First-principles data

When Ta on Hf's site next to Y on Hf's site in monoclinic HfO2 (space group P21/c) (charge -1, spin 1/2, about C1 symmetry, nucleus: Ta with 7 O at 2.00 to 2.24 Å, part of the defect and with the most spin) is calculated with PBEsol on HSE06 geometries (remark: transition-metal guests' couplings missed their lab check; much of the isotropic part may be the PAW potential's error; the PAW potential made test molecules' isotropic parts too large; the orbital term is left out, and may be large; the isotropic part lacks core polarization), the isotropic hyperfine interaction parameter for tantalum-181 is -266 MHz. We ran DD-PBE0 on HSE06 geometries on a nearest-neighbor Ga_Hf–Ta_Hf pair in ordered Hf₀.₅Zr₀.₅O₂ (space group Pc, No. 7) (polar orthorhombic phase, Hf and Zr in alternate (001) planes, charge +1, spin 1/2, about C1 symmetry, nucleus: Ta with 7 O at 1.92 to 2.27 Å, part of the defect, 4.22 Å from the atom with the most spin) (remark: transition-metal guests' couplings missed their lab check; a lower, rearranged state exists; the PAW potential made test molecules' isotropic parts too large; the isotropic part lacks core polarization) and found that its isotropic hyperfine interaction parameter for tantalum-181 is 0.21 MHz.